First-principles data

## wurtzite ZnO with Se on 8.33% of the anion sites, stress-free, Zn48O44Se4 cell, single domain
r2SCAN+rVV10 results
remark: not checked against measurements
elastic stiffness coefficient c11 (Voigt notation): 193 GPa
elastic stiffness coefficient c12 (Voigt notation): 118 GPa
elastic stiffness coefficient c13 (Voigt notation): 107 GPa
elastic stiffness coefficient c33 (Voigt notation): 217 GPa
elastic stiffness coefficient c44 (Voigt notation): 35 GPa

## surface-bound SiFI2 on silicon-terminated tetragonal MoSi2(112)
rev-vdW-DF2 results
remark: this method missed its lab check
formation energy w.r.t. HF(g) + SiH4(g) + HI(g) + H2(g): -3.93 eV

## anatase-type TiO2, (001) film coherently strained by -3% in plane, I41/amd, undistorted anatase frame with a ≤ b, monodomain at 0 K and fixed strain
PBEsol results
remark: the same calculation in r2SCAN+rVV10 missed its lab check
isotropic average of the static dielectric tensor: 33.5
total (electronic + ionic) out-of-plane dielectric constant: 28.2
static dielectric constant ε0 in the a direction: 36.2
b-axis static dielectric constant: 36.2
static relative permittivity along the c axis: 28.2

## adsorbed Cu monomer on a pseudomorphic Pd double layer on W(110)
transition-state theory on r2SCAN+rVV10 results
remark: not checked against measurements; the added element's arrangement is assumed
site-to-site jump frequency per path along the easiest direction at 25 °C: 14000 s⁻¹
site-to-site jump frequency per path along the easiest direction at 100 °C: 670000 s⁻¹
site-to-site jump frequency per path along the easiest direction at 250 °C: 5.7e+07 s⁻¹
site-to-site jump frequency per path along the easiest direction at 400 °C: 6.7e+08 s⁻¹

## wurtzite Zn0.67Mg0.33O doped with In (8.33% of cation sites), charge-compensated by cation vacancies (4.17% of cation sites), zero external stress, random alloy modelled by one Zn26Mg16In4O48 SQS, no domain walls
r2SCAN+rVV10 results
clamped-ion piezoelectric constant e33: -0.29 C/m2
ionic contribution to the piezoelectric coefficient e33: 2.86 C/m2
clamped-ion elastic stiffness C33: 250 GPa

## WOCl4 + CH3OH → W(CH3O)(OH)Cl4 (addition, gas phase)
transition-state theory with Eckart tunneling on ωB97M-V//ωB97X-D3(BJ) (ωB97X-V for some structures) results
remark: not checked against measurements; may be far slower at low pressure
log10 of the high-pressure-limit rate constant (cm³ molecule⁻¹ s⁻¹) at 100 °C: -23.7
log10 of the high-pressure-limit rate constant (cm³ molecule⁻¹ s⁻¹) at 200 °C: -21.8
log10 of the high-pressure-limit rate constant (cm³ molecule⁻¹ s⁻¹) at 300 °C: -20.5
log10 of the high-pressure-limit rate constant (cm³ molecule⁻¹ s⁻¹) at 400 °C: -19.6

## amorphous sp²-bonded BN, one HCl molecule
rev-vdW-DF2 on r2SCAN+rVV10 geometries results
remark: not checked against measurements; the glass is a bond-switching model; for the intact gas, which may also react with the glass
insertion energy at the most favorable site (from the gas phase, negative when bound, median across 5 cells): -0.39 eV

## Mo [Im-3m], S trapped at a vacancy
PBEsol on rescaled r2SCAN geometries results
remark: not checked against measurements
log10 of the vacancy-to-host-atom ratio at which half of the sulfur is trapped at 100 °C: -80.6
log10 of the vacancy-to-host-atom ratio at which half of the sulfur is trapped at 400 °C: -45.4
log10 of the vacancy-to-host-atom ratio at which half of the sulfur is trapped at 800 °C: -29.1